Calculated properties

tetragonal Zn<sub>2</sub>NbTi [P4/mmm]; r²SCAN; Drude plasma frequency 4.14 eV; root-mean-square Fermi velocity 4.16 ×10⁵ m/s; ρ<sub>0</sub> × λ 12.9 ×10⁻¹⁶ Ω m²; plasma frequency along the direction where it is lowest 3.13 eV; largest principal plasma frequency 4.57 eV; resistivity × MFP along the best axis 10.8 ×10⁻¹⁶ Ω m²
Sc2PtGa2 [P4/mbm]; r²SCAN; Drude plasma frequency 3.52 eV; root-mean-square Fermi velocity 3.91 ×10⁵ m/s; ρ<sub>0</sub> × λ 16.1 ×10⁻¹⁶ Ω m²; plasma frequency along the direction where it is lowest 2.40 eV; largest principal plasma frequency 5.07 eV; resistivity × MFP along the best axis 8.03 ×10⁻¹⁶ Ω m²
Pd9Sn2Te [P4/mmm]; r²SCAN; Drude plasma frequency 3.21 eV; root-mean-square Fermi velocity 4.13 ×10⁵ m/s; ρ<sub>0</sub> × λ 21.4 ×10⁻¹⁶ Ω m²; plasma frequency along the direction where it is lowest 2.27 eV; largest principal plasma frequency 3.59 eV; resistivity × MFP along the best axis 17.0 ×10⁻¹⁶ Ω m²
Ba3Ni3Ga8 [Immm]; r²SCAN; Drude plasma frequency 3.04 eV; root-mean-square Fermi velocity 4.61 ×10⁵ m/s; ρ<sub>0</sub> × λ 26.5 ×10⁻¹⁶ Ω m²; plasma frequency along the direction where it is lowest 2.72 eV; largest principal plasma frequency 3.43 eV; resistivity × MFP along the best axis 20.8 ×10⁻¹⁶ Ω m²
tetragonal Au<sub>2</sub>Sr<sub>4</sub>O [I4/mmm]; r²SCAN; Drude plasma frequency 2.94 eV; root-mean-square Fermi velocity 5.14 ×10⁵ m/s; ρ<sub>0</sub> × λ 31.0 ×10⁻¹⁶ Ω m²; plasma frequency along the direction where it is lowest 2.04 eV; largest principal plasma frequency 3.30 eV; resistivity × MFP along the best axis 25.1 ×10⁻¹⁶ Ω m²
orthorhombic In<sub>4</sub>Y [Imma]; r²SCAN; Drude plasma frequency 4.28 eV; root-mean-square Fermi velocity 7.18 ×10⁵ m/s; ρ<sub>0</sub> × λ 20.9 ×10⁻¹⁶ Ω m²; plasma frequency along the direction where it is lowest 4.17 eV; largest principal plasma frequency 4.38 eV; resistivity × MFP along the best axis 20.2 ×10⁻¹⁶ Ω m²
hexagonal Al<sub>3</sub>FeTa<sub>2</sub> [P6<sub>3</sub>/mmc]; r²SCAN; Drude plasma frequency 2.60 eV; root-mean-square Fermi velocity 3.32 ×10⁵ m/s; ρ<sub>0</sub> × λ 25.7 ×10⁻¹⁶ Ω m²; plasma frequency along the direction where it is lowest 2.57 eV; largest principal plasma frequency 2.66 eV; resistivity × MFP along the best axis 24.8 ×10⁻¹⁶ Ω m²
La2Pt3Ge [Fmmm]; r²SCAN; Drude plasma frequency 2.08 eV; root-mean-square Fermi velocity 3.34 ×10⁵ m/s; ρ<sub>0</sub> × λ 41.0 ×10⁻¹⁶ Ω m²; plasma frequency along the direction where it is lowest 1.80 eV; largest principal plasma frequency 2.38 eV; resistivity × MFP along the best axis 33.5 ×10⁻¹⁶ Ω m²
tetragonal Ru<sub>5</sub>VZr<sub>4</sub> [P4/mmm]; r²SCAN; Drude plasma frequency 3.21 eV; root-mean-square Fermi velocity 4.29 ×10⁵ m/s; ρ<sub>0</sub> × λ 23.5 ×10⁻¹⁶ Ω m²; plasma frequency along the direction where it is lowest 3.09 eV; largest principal plasma frequency 3.27 eV; resistivity × MFP along the best axis 22.6 ×10⁻¹⁶ Ω m²
Ru3AuAl4 [Pmmm]; r²SCAN; Drude plasma frequency 5.03 eV; root-mean-square Fermi velocity 8.44 ×10⁵ m/s; ρ<sub>0</sub> × λ 16.7 ×10⁻¹⁶ Ω m²; plasma frequency along the direction where it is lowest 4.16 eV; largest principal plasma frequency 5.52 eV; resistivity × MFP along the best axis 13.9 ×10⁻¹⁶ Ω m²
Rh2Ti4S9 [P-3c1]; r²SCAN; Drude plasma frequency 1.27 eV; root-mean-square Fermi velocity 1.66 ×10⁵ m/s; ρ<sub>0</sub> × λ 54.2 ×10⁻¹⁶ Ω m²; plasma frequency along the direction where it is lowest 0.85 eV; largest principal plasma frequency 1.85 eV; resistivity × MFP along the best axis 27.3 ×10⁻¹⁶ Ω m²
hexagonal Ga<sub>3</sub>V<sub>2</sub>Ta<sub>3</sub> [P6<sub>3</sub>/mcm]; r²SCAN; Drude plasma frequency 2.10 eV; root-mean-square Fermi velocity 2.37 ×10⁵ m/s; ρ<sub>0</sub> × λ 31.0 ×10⁻¹⁶ Ω m²; plasma frequency along the direction where it is lowest 1.44 eV; largest principal plasma frequency 3.01 eV; resistivity × MFP along the best axis 17.2 ×10⁻¹⁶ Ω m²
orthorhombic In<sub>2</sub>RhZr [Cmcm]; r²SCAN; Drude plasma frequency 3.26 eV; root-mean-square Fermi velocity 5.55 ×10⁵ m/s; ρ<sub>0</sub> × λ 27.7 ×10⁻¹⁶ Ω m²; plasma frequency along the direction where it is lowest 2.12 eV; largest principal plasma frequency 4.13 eV; resistivity × MFP along the best axis 18.1 ×10⁻¹⁶ Ω m²
hcp terbium metal [P6<sub>3</sub>/mmc]; r²SCAN; Drude plasma frequency 3.39 eV; root-mean-square Fermi velocity 3.48 ×10⁵ m/s; ρ<sub>0</sub> × λ 15.9 ×10⁻¹⁶ Ω m²; plasma frequency along the direction where it is lowest 3.34 eV; largest principal plasma frequency 3.50 eV; resistivity × MFP along the best axis 13.5 ×10⁻¹⁶ Ω m²
tetragonal CuPd<sub>6</sub>Mo [P4/mmm]; r²SCAN; Drude plasma frequency 3.30 eV; root-mean-square Fermi velocity 3.37 ×10⁵ m/s; ρ<sub>0</sub> × λ 17.5 ×10⁻¹⁶ Ω m²; plasma frequency along the direction where it is lowest 3.02 eV; largest principal plasma frequency 3.43 eV; resistivity × MFP along the best axis 17.0 ×10⁻¹⁶ Ω m²
monoclinic FeY<sub>2</sub>Ge<sub>2</sub> [C2/m]; r²SCAN; Drude plasma frequency 1.24 eV; root-mean-square Fermi velocity 1.61 ×10⁵ m/s; ρ<sub>0</sub> × λ 56.0 ×10⁻¹⁶ Ω m²; plasma frequency along the direction where it is lowest 1.10 eV; largest principal plasma frequency 1.33 eV; resistivity × MFP along the best axis 48.4 ×10⁻¹⁶ Ω m²
Mg2Rh5PtB2 [P4/mbm]; r²SCAN; Drude plasma frequency 4.22 eV; root-mean-square Fermi velocity 3.54 ×10⁵ m/s; ρ<sub>0</sub> × λ 11.1 ×10⁻¹⁶ Ω m²; plasma frequency along the direction where it is lowest 2.64 eV; largest principal plasma frequency 6.30 eV; resistivity × MFP along the best axis 5.67 ×10⁻¹⁶ Ω m²
orthorhombic Zn<sub>2</sub>AuAgCa [Imm2]; r²SCAN; Drude plasma frequency 6.03 eV; root-mean-square Fermi velocity 8.94 ×10⁵ m/s; ρ<sub>0</sub> × λ 12.8 ×10⁻¹⁶ Ω m²; plasma frequency along the direction where it is lowest 5.99 eV; largest principal plasma frequency 6.06 eV; resistivity × MFP along the best axis 12.3 ×10⁻¹⁶ Ω m²
monoclinic Zn<sub>3</sub>IrLa<sub>2</sub> [Cm]; r²SCAN; Drude plasma frequency 3.28 eV; root-mean-square Fermi velocity 3.95 ×10⁵ m/s; ρ<sub>0</sub> × λ 19.4 ×10⁻¹⁶ Ω m²; plasma frequency along the direction where it is lowest 2.66 eV; largest principal plasma frequency 4.08 eV; resistivity × MFP along the best axis 13.9 ×10⁻¹⁶ Ω m²
Sr5Ag2Au [I4/mcm]; r²SCAN; Drude plasma frequency 2.34 eV; root-mean-square Fermi velocity 3.53 ×10⁵ m/s; ρ<sub>0</sub> × λ 33.6 ×10⁻¹⁶ Ω m²; plasma frequency along the direction where it is lowest 2.25 eV; largest principal plasma frequency 2.38 eV; resistivity × MFP along the best axis 32.5 ×10⁻¹⁶ Ω m²
triclinic PdNiTe<sub>2</sub> [P-1]; r²SCAN; Drude plasma frequency 3.62 eV; root-mean-square Fermi velocity 4.84 ×10⁵ m/s; ρ<sub>0</sub> × λ 19.5 ×10⁻¹⁶ Ω m²; plasma frequency along the direction where it is lowest 2.77 eV; largest principal plasma frequency 4.22 eV; resistivity × MFP along the best axis 14.7 ×10⁻¹⁶ Ω m²
tetragonal Zn<sub>11</sub>Yb [I4<sub>1</sub>/amd]; r²SCAN; Drude plasma frequency 3.89 eV; root-mean-square Fermi velocity 6.64 ×10⁵ m/s; ρ<sub>0</sub> × λ 23.5 ×10⁻¹⁶ Ω m²; plasma frequency along the direction where it is lowest 3.47 eV; largest principal plasma frequency 4.08 eV; resistivity × MFP along the best axis 21.7 ×10⁻¹⁶ Ω m²
orthorhombic CoNdSi<sub>2</sub> [Cmcm]; r²SCAN; Drude plasma frequency 4.40 eV; root-mean-square Fermi velocity 5.27 ×10⁵ m/s; ρ<sub>0</sub> × λ 13.7 ×10⁻¹⁶ Ω m²; plasma frequency along the direction where it is lowest 2.62 eV; largest principal plasma frequency 5.41 eV; resistivity × MFP along the best axis 9.29 ×10⁻¹⁶ Ω m²
tetragonal Sn<sub>4</sub>Au<sub>3</sub>MgSr<sub>2</sub> [P-4m2]; r²SCAN; Drude plasma frequency 4.35 eV; root-mean-square Fermi velocity 7.40 ×10⁵ m/s; ρ<sub>0</sub> × λ 20.2 ×10⁻¹⁶ Ω m²; plasma frequency along the direction where it is lowest 3.54 eV; largest principal plasma frequency 4.70 eV; resistivity × MFP along the best axis 17.6 ×10⁻¹⁶ Ω m²